First-principles data

Task: estimate the r2SCAN result for Li₂PaPuSe₄ (P2/m).
Answer: states at the Fermi level per eV per atom of its element (Pa 6d) 0.33, states at the Fermi level per eV per atom of its element (Pa 5f) 1.04, states at the Fermi level per eV per atom of its element (Pu 6d) 0.16, states at the Fermi level per eV per atom of its element (Pu 5f) 1.12 and states at the Fermi level per eV per atom of its element (Se 4p) 0.037

Task: estimate the r2SCAN+rVV10 result for C14H11N3O2S (P-1).
Answer: energy above hull 314 meV/atom, cohesive energy 5.09 eV/atom and density 1.52 g/cm³